Computed values

K2Po(1 1 1) slab (space group Fm-3m, cubic), slab thickness = 19.1 Å / r2SCAN+D4 / E_vac − E_CBM: 1.59 eV
Y4Al2O (space group I4/mmm, tetragonal) / MACE-MPA-0 (machine-learned potential) / enthalpy of formation: -1.06 eV per atom